According to DFT (r2SCAN), Hf_U in UWB4 (space group Cmmm, orthorhombic) (site fraction 1/4) has a DOS within ~0.4 eV of EF of 0.438 states/eV per atom, a degree of spin polarisation around EF of 22.76 % and a maximum site-projected spin moment of 1.713 Bohr magnetons.